TiZrThO6 (Cm), +1.6% strain applied along the [100] axis / HSE06 / volume: 13.8 Å³ per atom
Mg4La3Sr (P4/mmm) / HSE06 / volume: 32.8 Å³ per atom